A Cl-on-Se substitution (site 3 of 6) in triclinic ordered In0.625Ga0.375Te0.25Se0.75 [P1, #1] (sublattice concentration 1/12) was studied in vdW-DF-cx (remark: doubtful: it includes the strain energy of another functional's geometry), where its substitution energy E_sub equals 0.46 eV.
Within optB88-vdW, the neutral Cu interstitial in monoclinic BaLaF5 [C2/c, #15] (calculated in a cell of 28 atoms) is found to have a calculated max. energy gap near EF of 1.780 eV and a calculated E_LUMO − E_HOMO of 0.449 eV.
An Al-on-Ni substitution (next to 9 Ni and 3 Pd) in rhombohedral Pt2PdNi4 [R3m, #160] (with 25% aluminum) was studied in optB88-vdW, where its mean density of states in a window of roughly ±0.4 eV centred on EF equals 1.262 states/eV per atom, its spin polarization near EF equals -32.36 %, its net spin magnetisation per cell equals 1.842 Bohr magnetons and its largest local magnetic moment (spin contribution) equals 0.658 Bohr magnetons.
A (001) slab of orthorhombic Ti2NbCo3 [Imma, #74] (thickness t = 11.7 Å) was studied in HSE, where its calculated E_gap equals 0.00 eV.
Within TM, a (11-20) slab of rhombohedral HgSbAs [R3m, #160] (thickness t = 9.7 Å) is found to have a CBM depth below vacuum of 3.98 eV.
A (001) slab of orthorhombic TiCoAl [Cmcm, #63] (thickness t = 6.0 Å) was studied in HSE12s (remark: doubtful: it includes the strain energy of another functional's geometry), where its γ_surf equals 2.41 J/m².
A (110) slab of orthorhombic ScHf3Pt2 [Pmc21, #26] (thickness t = 7.9 Å) was studied in r²SCAN, where its average nearest-neighbor distance ⟨dNN⟩ equals 2.653 Å, its distance between the top and bottom atomic planes of the slab equals 7.019 Å and its shortest interatomic distance d_min equals 2.573 Å.
Within HSE, a Zn-on-Ge substitution (5-fold site) in orthorhombic Y2Cu4AlGe3 [C222, #21] (sublattice concentration 1/9) is found to have a substitution energy E_sub of 1.07 eV.
tetragonal ScMn2Al5 [I4/mmm, #139] was studied in GGA-PBEsol, where its magnetic moment per atom equals 0.53 μ_B/atom.
Within GGA-PBEsol, a (101) slab of tetragonal RhPt4Al5 [P4/m, #83] (thickness t = 5.6 Å) is found to have a γ_surf of 1.72 J/m².
Within GGA-PBEsol, triclinic In5AlAs2P4 [P1, #1] is found to have a harmonic average of the effective mass of holes over crystal directions of 0.154 m₀ and a mixing energy relative to In5AlAs6 and In5AlP6 in the R3 structure of 2.587 meV/atom.
Within mTASK, a film, in (0001) orientation, of NbRu3 (approx. thickness 9 Å, Pt instead of the outermost Ru) is found to have a calculated E_gap of 0.00 eV.
orthorhombic MgRh3In2 [Cmmm, #65] was studied in LDA, where its mean density of states in a window of roughly ±0.4 eV centred on EF equals 0.285 states/eV per atom.
A neutral Hf-on-Ga antisite (site 1 of 3) in HfFe6Ga6 [Immm] (26-atom cell) was studied in r²SCAN, where its mean density of states in a window of roughly ±0.4 eV centred on EF equals 0.486 states/eV per atom, its spin polarization near EF equals 0.19 %, its net spin magnetisation per cell equals 27.37 Bohr magnetons and its largest local magnetic moment (spin contribution) equals 2.626 Bohr magnetons.
A Ru-on-Ir substitution (next to 3 Al and 6 Th) in trigonal ThIrAl [P31m, #157] (sublattice concentration 1/9) was studied in HISS, where its mean density of states in a window of roughly ±0.4 eV centred on EF equals 0.442 states/eV per atom.
Within GGA-PBEsol, a Hg-on-Zn substitution (site 2 of 5) in orthorhombic CaYZn10 [Pmmm, #47] (sublattice concentration 1/20) is found to have a substitution energy E_sub of 0.08 eV.